VNbO5 [C2], neutral antisite vanadium on the niobium sublattice, 28 atoms per supercell | PBEsol+U | theoretical largest E_g near the Fermi energy: 1.567 eV | theoretical energy separation between the highest filled and lowest empty states: 1.567 eV